Calculations on In4GeSb2S (I-42m) with r²SCAN yield a mass density of 5.321 g/cm3, a mean nearest-neighbour distance of 2.689 Å, a length of lattice vector a of 6.308 Å, a unit-cell parameter c of 12.67 Å and a S-site bond length averaged over the 4 nearest neighbours of 2.696 Å.

Calculations on AlGeS2 (R-3m) with r²SCAN yield a mass density of 3.438 g/cm3, a mean nearest-neighbour distance of 2.425 Å, a length of lattice vector a of 3.430 Å, a unit-cell parameter c of 23.29 Å and a Ge-site bond length averaged over the 2 nearest neighbours of 2.564 Å.

With r2SCAN+rVV10, we obtain for InPbTe (indium lead telluride) (R3̄m) a mass density of 6.624 g/cm3, a mean nearest-neighbour distance of 2.878 Å, a length of lattice vector a of 4.516 Å, a unit-cell parameter c of 38.29 Å and a Pb-site bond length averaged over the 4 nearest neighbours of 2.886 Å.

With r²SCAN, we obtain for Sn₃ZnSe₄ (tin zinc selenide) (Amm2) a mass density of 5.691 g/cm3, a mean nearest-neighbour distance of 2.687 Å, a length of lattice vector a of 4.140 Å, a unit-cell parameter b of 11.51 Å, a unit-cell parameter c of 9.030 Å and a Sn-site bond length averaged over the 4 nearest neighbours of 2.921 Å.

With r²SCAN, we obtain for GaAl₃PNAs₂ (Amm2) a mass density of 3.796 g/cm3, a mean nearest-neighbour distance of 2.173 Å, a length of lattice vector a of 3.801 Å, a unit-cell parameter b of 7.539 Å, a unit-cell parameter c of 10.55 Å and an average distance between N and its 4 nearest neighbours of 2.091 Å.

With r²SCAN, we obtain for Ge3P4 (Fd-3m) a mass density of 4.208 g/cm3, a mean nearest-neighbour distance of 2.407 Å, a length of lattice vector a of 10.26 Å and a P-site bond length averaged over the 4 nearest neighbours of 2.452 Å.

Calculations on CsCaBN2 (I-4m2) with HSE06 yield a mass density of 2.843 g/cm3, a mean nearest-neighbour distance of 1.907 Å, a length of lattice vector a of 5.111 Å, a unit-cell parameter c of 9.472 Å and a Cs-site bond length averaged over the 4 nearest neighbours of 2.753 Å.

Calculations on In₂ScAlAs₄ (indium scandium aluminum arsenide) (R3m) with r²SCAN yield a mass density of 4.623 g/cm3, a mean nearest-neighbour distance of 2.567 Å, a length of lattice vector a of 4.230 Å, a unit-cell parameter c of 41.80 Å and a Sc-site bond length averaged over the 4 nearest neighbours of 2.620 Å.

Calculations on C15b SnCu₄Mg ((001) biaxial strain, ε = -1%) with r²SCAN yield a mass density of 7.822 g/cm3, a mean nearest-neighbour distance of 2.585 Å, a shortest center-to-vertex distance in the Mg coordination polyhedron of 2.874 Å, a maximum first-shell bond length around magnesium of 3.014 Å and an out-of-plane strain ε_⊥ for the (001) orientation of 0.791 %.

Calculations on Fr₂CuAgO₄ (francium copper silver oxide) (Amm2) with r²SCAN yield a mass density of 5.814 g/cm3, a mean nearest-neighbour distance of 2.146 Å, a length of lattice vector a of 5.729 Å, a unit-cell parameter b of 5.464 Å, a unit-cell parameter c of 12.43 Å and an average distance between Cu and its 4 nearest neighbours of 1.829 Å.

With HSE06, we obtain for HgPb₂S₂Se (P3̄m1) a mass density of 8.272 g/cm3, a mean nearest-neighbour distance of 2.903 Å, a length of lattice vector a of 4.175 Å, a unit-cell parameter c of 10.08 Å and a Hg-site bond length averaged over the 6 nearest neighbours of 2.815 Å.

Calculations on In₅N₂PAs₂ (R3m) with r²SCAN yield a mass density of 5.815 g/cm3, a mean nearest-neighbour distance of 2.360 Å, a length of lattice vector a of 3.961 Å, a unit-cell parameter c of 49.37 Å and an average distance from the In site to its first coordination shell of 2.433 Å.

Calculations on Al5Sb3Se3 (Pmm2) with r²SCAN yield a mass density of 3.914 g/cm3, a mean nearest-neighbour distance of 2.472 Å, a length of lattice vector a of 4.167 Å, a unit-cell parameter b of 12.47 Å, a unit-cell parameter c of 6.020 Å and a Sb-site bond length averaged over the 4 nearest neighbours of 2.645 Å.

With r²SCAN, we obtain for intermetallic Ir₂PdAl₃ (P4/mmm) a mass density of 11.53 g/cm3, a mean nearest-neighbour distance of 2.605 Å, a length of lattice vector a of 2.928 Å, a unit-cell parameter c of 9.611 Å and an average distance from the Al site to its first coordination shell of 2.742 Å.

Calculations on intermetallic Ca₂YGa₃ (P4/mmm) with r²SCAN yield a mass density of 4.408 g/cm3, a mean nearest-neighbour distance of 3.114 Å, a length of lattice vector a of 3.618 Å, a unit-cell parameter c of 10.88 Å and an average distance from the Ga site to its first coordination shell of 3.292 Å.

With r²SCAN, we obtain for V₄C₂AsSe (P6̄m2) a mass density of 6.619 g/cm3, a mean nearest-neighbour distance of 2.190 Å, a length of lattice vector a of 3.142 Å, a unit-cell parameter c of 11.20 Å and a V-site bond length averaged over the 3 nearest neighbours of 2.070 Å.